Ti36SnSi17N18 (P-6m2) by DFT-PBEsol => bulk modulus 193 GPa